Simulation summary

Calculations on AuLiSi$_2$ (space group P$\bar{6}$m2) with r2SCAN yield an enthalpy of formation of 0.51 eV per atom.